DFT results

formula & symmetry & system & method & remark & result \\
\hline
Zr3Ge2SiN8 & Imm2 & neutral germanium monovacancy, 28 atoms/cell & optB86b-vdW & doubtful: the cell, or its vacuum, may be too small for this result & calculated largest energy gap near the Fermi level 1.284 eV; calculated HOMO-LUMO energy gap ΔEHL 1.284 eV \\
Ru6Ge2Si & P-62m & - & HSE06 & - & E_form -0.12 eV per atom \\